According to r2SCAN+rVV10, GaN, layered hexagonal, buckling suppressed by constraint, Sc dopant on 25% of cation sites (on a wurtzite-phase (0001) template at -2% epitaxial strain, single quasirandom Ga36Sc12N48 supercell) (remark: not checked against measurements) has a lattice parameter a of 3.202 Å and a lattice constant c of 5.144 Å.
At the r2SCAN+rVV10 level, Y-substituted polar orthorhombic Hf0.5Zr0.5O2 with Y on 6.25% of cation sites and 1.56% of the O sites vacant to compensate it ((111) growth plane, +3% biaxial strain, disorder represented by a single quasi-random Hf15Zr15Y2O63 supercell) (remark: not checked against measurements) shows a lattice parameter a of 5.323 Å, a lattice constant b of 5.124 Å and a lattice constant c of 5.137 Å.
At the r2SCAN+rVV10 level, AlN, layered hexagonal, buckling suppressed by constraint, B dopant on 16.7% of cation sites (on a wurtzite-phase (0001) template at -3% epitaxial strain, single quasirandom Al40B8N48 supercell) (remark: not checked against measurements) shows a lattice parameter a of 2.928 Å and a lattice constant c of 5.260 Å.
At the r2SCAN level, rock salt ZnO with Mg on 58.3% of the cation sites (stress-free, one quasi-random Mg28Zn20O48 cell) (remark: not checked against measurements) shows a lattice parameter a of 4.232 Å.
At the RPBE level, B2 AlIr (space group Pm-3m) shows a lattice parameter a of 3.0313 Å. Measurements on AlIr (Pm-3m) find a = 2.983 Å (CsCl type).
According to r2SCAN+rVV10, cubic zinc-blende Al0.83Sc0.17N with 12.5% of the cations substituted by La (zero stress, one Al34Sc8La6N48 special quasirandom structure (SQS)) (remark: not checked against measurements) has a lattice parameter a of 4.590 Å.
At the HSE06 level, wurtzite Al0.75Sc0.25N with 4.17% Gd on the cation sublattice (zero stress, one Al34Sc12Gd2N48 special quasirandom structure (SQS)) (remark: not checked against measurements) shows a lattice parameter a of 3.252 Å and a lattice constant c of 5.032 Å.
At the PBEsol level, Al-doped rutile TiO2 with 1 Al replacing Ti and 1 interstitial H per 8 formula units (RuO2-clamped (110) epitaxial film, most stable arrangement identified, space group P1, ideal rutile axis convention with a ≤ b) (remark: not checked against measurements) shows a lattice parameter a of 4.444 Å, a lattice parameter b of 4.541 Å, a lattice parameter c of 3.094 Å, a cell volume divided by the number of formula units of 31.20 Å3 and a largest departure of a unit-cell angle from 90° of 1.5 deg.
According to r2SCAN, In2Ba (space group Imma) (a is the shortest and c the longest lattice vector) has a lattice parameter a of 5.279 Å, a lattice parameter b of 8.608 Å and a lattice parameter c of 8.616 Å.
At the LDA level, rock salt AlN with Sc on 16.7% of the cation sites (stress-free, one quasi-random Al40Sc8N48 cell) shows a lattice parameter a of 4.097 Å.
According to r2SCAN, wurtzite GaN with 12.5% Li and 25% Si on the cation sublattice (zero stress, one Ga30Si12Li6N48 special quasirandom structure (SQS)) (remark: not checked against measurements) has a lattice parameter a of 3.122 Å and a lattice constant c of 5.079 Å.
At the r2SCAN+rVV10 level, polar orthorhombic ZrO2 whose cation sites are 6.25% La and 6.25% Ga, with 3.12% of the O sites vacant to compensate (zero stress, one Zr28La2Ga2O62 special quasirandom structure (SQS)) (remark: not checked against measurements; the polar phase is strongly distorted) shows a lattice parameter a of 5.275 Å, a lattice constant b of 5.094 Å and a lattice constant c of 5.124 Å.
According to r2SCAN, B2 ZnAg has a lattice parameter a of 3.1412 Å. Experiment gives ZnAg (Pm-3m) a = 3.156 Å (CsCl type).
At the r2SCAN level, CuScSi (space group Pnma) (b is the shortest and c the longest lattice vector) shows a lattice parameter a of 6.551 Å, a lattice parameter b of 3.976 Å and a lattice parameter c of 7.155 Å.
At the PBEsol level, GaN (space group P6_3mc) (B4 structure, equal triaxial tension maintained at 2 GPa) shows a lattice parameter a of 3.197 Å and a lattice parameter c of 5.209 Å.
According to PBEsol, TiO2 in the rutile structure with Sc on 2 of the Ti sites and 1 O site left vacant in 8 formula units (MoO2-clamped (110) epitaxial film, most stable arrangement identified, space group Cm, ideal rutile axis convention with a ≤ b) (remark: not checked against measurements; for one orientation of the dopants) has a lattice parameter a of 5.022 Å, a lattice parameter b of 5.032 Å, a lattice parameter c of 2.775 Å, a cell volume divided by the number of formula units of 34.77 Å3 and a largest departure of a unit-cell angle from 90° of 7.5 deg.
At the LDA level, Ge-alloyed polar Pca2₁ ZrO2 with Ge on 6.25% of cation sites ((111) growth plane, +2% biaxial strain, disorder represented by a single quasi-random Zr30Ge2O64 supercell) (remark: not checked against measurements; the polar phase is strongly distorted) shows a lattice parameter a of 5.277 Å, a lattice constant b of 5.029 Å and a lattice constant c of 5.038 Å.
According to PBEsol, Ruddlesden-Popper Sr4Ti3O10 ((001) film at +1% biaxial strain, space group Fmm2, the ideal Ruddlesden-Popper cell's axes a ≤ b) (remark: not checked against measurements; its symmetry isn't settled) has a lattice parameter a of 3.925 Å, a lattice parameter b of 3.925 Å, a lattice parameter c of 27.824 Å, a cell volume divided by the number of formula units of 214.37 Å3 and a mean interoctahedral B–X–B bond angle of 176.3 deg.
According to r2SCAN, Tl (space group Fm-3m) (remark: the lattice has imaginary phonons at 295 K in one or more functionals) has a lattice parameter a of 4.922 Å.
According to PBEsol, Ce-alloyed polar Pca2₁ ZrO2 with Ce on 12.5% of cation sites ((111) growth plane, 0% biaxial strain, disorder represented by a single quasi-random Zr28Ce4O64 supercell) (remark: not checked against measurements) has a lattice parameter a of 5.285 Å, a lattice constant b of 5.106 Å and a lattice constant c of 5.134 Å.
At the r2SCAN+rVV10 level, Al0.75Sc0.25N, layered hexagonal, buckling suppressed by constraint, Lu dopant on 12.5% of cation sites (zero stress, one Al30Sc12Lu6N48 special quasirandom structure (SQS)) (remark: not checked against measurements) shows a lattice parameter a of 3.469 Å and a lattice constant c of 4.346 Å.
At the PBEsol level, wurtzite AlN with 16.7% Zn and 16.7% Zr on the cation sublattice ((0001) growth plane, 0% biaxial strain, disorder represented by a single quasi-random Al32Zn8Zr8N48 supercell) (remark: not checked against measurements) shows a lattice parameter a of 3.225 Å and a lattice constant c of 5.055 Å.
According to r2SCAN+rVV10, a TiO2/ZrO2 superlattice (rutile phase, (100) stacking) (repeated bilayer of 2 and 2 cation planes, free of stress, Pc, expressed in the ideal rutile basis) (remark: not checked against measurements) has a lattice parameter a of 4.716 Å, a lattice parameter b of 4.705 Å, a lattice parameter c of 3.154 Å, a cell volume divided by the number of formula units of 34.99 Å3 and a largest departure of a unit-cell angle from 90° of 0.2 deg.
According to r2SCAN, a random fcc Ag0.833Zn0.167 alloy has a lattice parameter a of 4.064 Å, a ⟨d(Ag-Ag)⟩ of 2.887 Å, a mean Ag-Zn bond length of 2.840 Å and a ⟨d(Zn-Zn)⟩ of 2.895 Å.